Calculated properties

Sr<sub>2</sub>NiAs<sub>3</sub> (Fmmm) | DFT (r2SCAN) | g(E<sub>F</sub>) 0.46 per eV per atom
SrRu2C2 (Fddd) | DFT (r2SCAN) | g(E<sub>F</sub>) 0.18 per eV per atom
TaNb<sub>3</sub>Te<sub>8</sub> (P-6m2) | r²SCAN+rVV10 | g(E<sub>F</sub>) 0.45 per eV per atom
ZrRhIr<sub>2</sub> (P4/mmm) | DFT (r2SCAN) | g(E<sub>F</sub>) 0.66 per eV per atom
Sc<sub>2</sub>Cr<sub>4</sub>In<sub>3</sub>C<sub>3</sub> (C2/c) | DFT (r2SCAN) | g(E<sub>F</sub>) 0.29 per eV per atom
Sr2Co2GaC (Immm) | DFT (r2SCAN) | g(E<sub>F</sub>) 0.39 per eV per atom
CsAg<sub>2</sub>RuBr<sub>8</sub> (P-1) | r²SCAN+rVV10 | g(E<sub>F</sub>) 0.35 per eV per atom
CaAg<sub>4</sub>Ge<sub>2</sub> (Cmmm) | DFT (r2SCAN) | g(E<sub>F</sub>) 0.31 per eV per atom